Simulation summary

crystal  case  method  remark  areal density of contacts from the film's H to the electrode's Mo [per nm²]  shortest length of contacts from the film's H to the electrode's Mo [Å]  mean length of contacts from the film's H to the electrode's Mo [Å]  areal density of contacts from the film's O to the electrode's Mo [per nm²]  shortest length of contacts from the film's O to the electrode's Mo [Å]  mean length of contacts from the film's O to the electrode's Mo [Å]
a shorted capacitor of polar (Pca21) HfO2 (001) between Mo(110) electrodes  8 cation planes thick, bcc Mo strained to fit the film, abrupt single-domain model, polarization counted from cubic fluorite, with 1/2 H added for each outermost cation at its top interface, polarized away from the top interface, at the interface that the polarization points away from  r2SCAN+rVV10  not checked against measurements  8.9  1.85  1.98  17.8  2.10  2.19